Computed values

Task: estimate the LC-ωPBE-D3(BJ)/SMD//B3LYP-D4 result for the aqueous cleavage of the Si-O bond of Si(OH)F2-OSi(OH)3 (a cluster model of SiO2) by acid hydrolysis with H3O⁺ (3 further explicit waters, etchant at 1 mol/L, associative path) (remark: this method missed its lab check; probably too high, as the hydronium must stay beside the bond).
Answer: Gibbs free energy barrier at 25 °C (largest rise from the reactants or any preceding minimum) 73.7 kJ/mol and log10 of the pseudo-first-order Eyring rate constant per bond in s⁻¹ at 25 °C and 1 mol/L etchant -0.1